Computed values

compound, symmetry, system, functional, remark, result
gaseous RuOI2⁺, -, "doublet, cation of: diiodooxoruthenium", ωB97X-D3(BJ), -, interatomic distance d(Ru-O) 1.584 Å; distance between the central Ru atom and a coordinating I atom 2.425 Å; I-Ru-I bond angle 113 deg; iodine–ruthenium–oxygen angle 124 deg
orthorhombic SrNiGe, Pnma, "relaxed using the r2SCAN functional, b the shortest axis and c the longest", HSE06, -, areal ballistic conductance for transport normal to the (111) plane 0.231 ×10¹⁵ S/m²
H_i in amorphous Ga2O3, -, "charge 0, hydroxyl O bonded to Ga at 2.11, 2.13 and 2.24 Å, next O at 2.42 Å from H", r2SCAN, a learned potential made the glass, O–H bond length 0.979 Å; Bader atomic charge of H 0.52 e
gas-phase reaction NH3 + Si(O)(OSiH3)2 → Si(OH)(NH2)(OSiH3)2, -, "second reactant: a molecular model of a silanone, which is an Si=O; surface modeled: silica", r2SCAN-D4//ωB97X-D3(BJ), not checked against measurements, ΔH of reaction at 298 K -252.6 kJ mol⁻¹
R3m phase of InGaZnO4 with aluminum impurities occupying 6.25% of the zinc lattice sites (7.7×10²⁰ per cm³), -, "layered Ga/Zn ordering, periodically repeated neutral impurities, r2SCAN lattice of the pure host crystal, spin-orbit coupling not included", r2SCAN, not checked against measurements, "zone-folding-corrected Fermi velocity ratio v_F(doped)/v_F(undoped band) 1; Bloch character of the unfolded band at the Fermi energy 99 %; relative Al weight in the band's Fermi-surface states 0.2 %; projected weight of the undoped band on the atom to be replaced, at the Fermi surface 0.5 %"
single interstitial Rh atom in a-WN, -, "relaxed from the largest voids, site-averaged", RPBE on r2SCAN geometries, the same calculation in r2SCAN missed its lab check; a learned potential made the glass; the glass settled further at some sites; single hops understate the barrier to diffusion, lowest hopping barrier (single jump) 1.30 eV; solution energy at the easiest hop's saddle against bulk Rh 2.10 eV
reaction WO2(g) → WO(g) + O(g), -, -, PBE0-D3(BJ)//ωB97X-D3(BJ), not checked against measurements; a ground state's spin is unsure, bond cleavage energy at 0 K 6.75 eV
isolated neutral S–Mn atom pair, -, "lowest-energy state found, classical scattering from the repulsive branch, as a function of c.m. collision energy", scalar-relativistic r2SCAN, not checked against measurements, diffusion cross-section Q⁽¹⁾ at E = 100 eV 3.00 Å²; diffusion cross-section Q⁽¹⁾ at E = 300 eV 1.81 Å²; diffusion cross-section Q⁽¹⁾ at E = 1000 eV 0.898 Å²; diffusion cross-section Q⁽¹⁾ at E = 3000 eV 0.412 Å²
a-HfO2 (6.7 OH/nm²), -, "C atom (bonded to 2 H and 2 C; level with the adsorbate-free surface's top heavy atom) of intact adsorbed BuSH, θ = 0.84 nm⁻²", HSE06 ΔSCF on r2SCAN+rVV10 geometries, "not checked against measurements; one small patch, and a learned potential made the glass", "core-level C 1s binding-energy shift (relative to C bonded to 2 H and 2 C in gaseous BuSH, 1.52 and 1.53 Å from its heavy neighbours) -1.31 eV"
monoclinic (P21/c) Hf0.5Zr0.5O2 with La on 6.25% and Si on 3.12% of cation sites and compensating vacancies on 1.56% of O sites, -, "zero stress, one Zr15Hf14La2SiO63 special quasirandom structure (SQS)", r2SCAN+rVV10, -, mean Bader charge on La atoms 2.15 e; mean Bader charge on Hf atoms 2.72 e; mean Bader charge on Zr atoms 2.68 e; mean Bader charge on Si atoms 3.29 e; mean Bader charge on O atoms -1.36 e
(110) facet of ZnF2, -, "ligand transfer F* + AlCl(CH3)2 → Cl* + AlF(CH3)2, which hands Cl to a top Zn atom (originally bonded to 5 F), in-plane supercell area: 1.65 nm2", r2SCAN+rVV10, this method missed its lab check on barriers; a higher saddle may lie on the way; a lower path may exist, intrinsic activation energy (relative to the adsorbed reactant) 0.37 eV; E_TS − E_separated reactants -1.85 eV; E_TS − E_products(ads) 0.05 eV
zinc-blende Si0.5Ge0.5, -, "silicon–germanium divacancy (V_Si–V_Ge), an ordered alloy, charge +1, spin 1/2, about Cs symmetry, nucleus: Ge with 4 Si at 2.38 to 2.44 Å, 5.97 Å from the atom with the most spin, mean of 2 alike", HSE06, the isotropic part lacks core polarization, ⁷³Ge A-tensor principal component with the smallest absolute value -8.55 MHz; ⁷³Ge principal hyperfine coupling constant of intermediate magnitude -8.63 MHz; ⁷³Ge A-tensor eigenvalue of largest magnitude -12.4 MHz
"loss of one O atom from adsorbed MoO2 to the Mo(321) surface, leaving MoO* and O*, at a silicon precoverage of 16.2 atoms per nm²", -, periodic surface cell of 1.11 square nanometres, rev-vdW-DF2, "the barrier may be far too high, as the path may not begin at the reactant's lowest pose; the saddle has no imaginary mode on a rigid slab", "breaking Mo-O bond distance at the TS 2.82 Å; Q_ads^TS (Bader, net) -1.30 e; ZPVE correction to the forward barrier height -0.02 eV"
a-In–Ga–Zn–O with cation ratio In:Ga:Zn = 1:4:1, -, "Ga atom (bonded to 4 O at 1.83 to 1.87 Å) (the 4th highest in coupling of 4 such), pristine, quenched model 1", HSE06 on r2SCAN geometries, such values missed their lab check; a learned potential made the glass, ⁷¹Ga C_Q -15.8 MHz
Mg substituting for Al paired with an N vacancy at the 180° domain wall on (10-10) in wurtzite AlN, -, "zigzag-type IDB*, q = +2, defect coordinates (0.333, 0.667, 0) and (0.333, 0.667, -0.5) referred to the non-polar parent structure, defect coverage of one per 93 Å² of wall, planar wall displacement", r2SCAN+rVV10, "not checked against measurements; uncorrected for its images' field, which can attract the wall", "E_a for the wall step through the defect, easier direction 2.090 eV; energy barrier for the DW to step through the point defect, hard direction of motion 3.338 eV; overall migration barrier of the domain wall past the defect in the easier direction 3.822 eV; highest overall energy barrier for domain-wall motion past the defect in the harder direction 3.836 eV"
hydroxylated m-ZrO2(-111) (4.5 bridging OH nm⁻²), -, "reaction O-H* + SiH(NMe2)3 → O-SiH(NMe2)2* + HNMe2 (first ligand exchange), 1.33 nm² simulation cell", r2SCAN+rVV10, this method missed its lab check on barriers, "E_TS − E(separated reactants) -0.53 eV; barrier for the back reaction of the adsorbed products 0.69 eV; max(E_j − E_i) over all states i and later states j of the reaction path, including the desorbed state 0.58 eV"
a-In–Ga–Zn–O with cation ratio In:Ga:Zn = 1:3:2, -, "In atom (bonded to 6 O; 2.70 Å from the defect) at an O vacancy holding two H (charge +2; as one H on metal and a hydroxyl; the missing O was bonded to 2 Ga and 1 Zn; nearest metals Ga at 1.7 Å, Zn at 1.9 Å, Ga at 2.5 Å, Ga at 3.1 Å and In at 3.5 Å)", r2SCAN, "such values missed their lab check, which had only other elements; a learned potential made the glass", quadrupole coupling constant C_Q of ¹¹⁵In 273 MHz; EFG asymmetry parameter η 0.35
ZB indium phosphide, -, "In-site vacancy, spin magnetic moments of 1 and 0 μB in charge states -2 and -3, respectively", r2SCAN, such values missed their lab check, "1D effective phonon energy ħΩ, charge -2, -2/-3 CCD 10 meV; reorganization energy in charge state -3, from the optimized geometry of charge state -2 0.31 eV; S_HR in charge state -3, from the geometry of charge state -2 23; 1D effective phonon energy ħΩ, charge -3, -2/-3 CCD 13 meV"
the reaction CH3Cl* → CH3* + Cl* on Rh(111), -, -, RPBE//rev-vdW-DF2, -, "transition-state energy relative to the adsorbed reactant 1.02 eV; apparent activation barrier, referenced to the gas-phase reactant 1.09 eV"
gaseous RhOI, -, name: iodooxorhodium, CCSD(T)//ωB97X-D3(BJ), "not checked against measurements; probably a little low, as the bonds to iodine come out too short", anion VDE 3.24 eV
gas-phase elimination of atomic chlorine from TiCl3(NCO)⁺ yielding TiCl2(NCO)⁺, -, -, ωB97M-V//ωB97X-D3(BJ), not checked against measurements, dissociation energy (T = 0 K) 1.63 eV
a single Cu adatom on bare MgO(100), -, -, r2SCAN+rVV10, this method missed its lab check on barriers, adatom migration barrier for hopping in the most favorable direction 0.578 eV
peroxy linkage formed by self-trapped holes (charge state +2) in an amorphous oxide of In and Ga in the atomic ratio 1:5, -, "residing within a few Å of an O atom with states at the top of the valence band, original first shell: 1 Ga at 1.86 Å, 2 In at 2.03 and 2.13 Å", DD-PBE0, "a learned potential made the glass; not checked against measurements, and a related check on crystals missed; a single hole may be bound too weakly; one site in one model", effective two-electron correlation energy (U_eff) -0.63 eV
the gas-phase dissociative electron attachment e⁻ + MoOCl(NMe2) → MoO(NMe2) + Cl⁻, -, -, PBE0-D3(BJ)//ωB97X-D3(BJ), not checked against measurements; a ground state's spin is unsure, minimum energy thermochemically required for the reaction at 0 K 0.90 eV
monoclinic ordered In0.125Al0.875N, Cm, "C at an interstitial site, ordered alloy, chemical potentials referenced to the elemental phases", rev-vdW-DF2 with HSE06 band edges, a lower state may be missing; not checked against measurements, defect formation energy at mid-gap 5.10 eV; equilibrium charge state for a mid-gap Fermi level 1 e
"wurtzite AlN with 25% B on the cation sublattice, the B atoms filling neighboring basal planes in turn", -, "variable-cell relaxation to zero stress, Al36B12N48 supercell, single-domain state", HSE06, the same calculation in r2SCAN+rVV10 missed its lab check, "piezoelectric tensor component d33 4.5 pm/V; piezoelectric tensor component d31 -2.0 pm/V; piezoelectric tensor component d15 -3.3 pm/V; film piezoelectric modulus d33,f under substrate clamping, along c 3.39 pm/V"
SiCl4 adsorbed on α-quartz SiO2(10-10) with 7.6 vicinal silanols per nm², -, "non-dissociative adsorption, θ = 0.76 nm⁻²", HSE06-D3//r2SCAN+rVV10, the same calculation in r2SCAN+rVV10 missed its lab check, E_ad (negative values indicate attraction to the surface) -0.42 eV
amorphous InGaZnO4 (cooled at 3 K/ps), -, "11 non-hydroxyl O atoms (those within 4 Å of the defect) at interstitial H (charge -1; as a hydroxyl; nearest metals In at 2.3 Å, Ga at 2.5 Å, In at 2.5 Å, Ga at 2.8 Å and Zn at 3.0 Å)", r2SCAN, "not checked against measurements; a learned potential made the glass; metals trap two of the electrons, and in HSE06 such forms are almost never as stable as charge +1; without the cell's charged background, about 0.2 eV higher per unit of positive charge", initial-state contribution to the mean oxygen 1s binding-energy shift from the same atoms in the absence of the defect 0.13 eV
"Pca2₁ Hf0.5Zr0.5O2 with 3.12% Ca on cation sites, compensated by vacancies on 1.56% of O sites", -, "-3% biaxial strain relative to the polar phase's (111) plane, lowest-energy orientation for this phase, one Zr16Hf15CaO63 SQS cell", HSE06 on r2SCAN+rVV10 geometries, not checked against measurements, theoretical VBM–CBM gap (counting any defect levels) 5.20 eV
amorphous In-Ga-O with In:Ga = 1:1, -, "O atom (bonded to 3 Ga at 1.83 to 1.94 Å), pristine, quenched model 2", r2SCAN with semicore states, such values missed their lab check; a learned potential made the glass, ¹⁷O quadrupole coupling constant (C_Q) 5.46 MHz
SiH2Cl2 adsorbed on Cl-terminated Si(100)-(2×1) with one Cl per dimer atom, -, "non-dissociative adsorption, θ = 0.85 nm⁻²", rev-vdW-DF2//r2SCAN+rVV10, not checked against measurements, E_ad (negative values indicate attraction to the surface) -0.22 eV
gas-phase dissociative ionization e⁻ + SnEt2Cl2 → SnEtCl2⁺ + C2H5 + 2 e⁻, -, -, r2SCAN-D4//ωB97X-D3(BJ), not checked against measurements, minimum energy thermochemically required for the reaction at 0 K 10.09 eV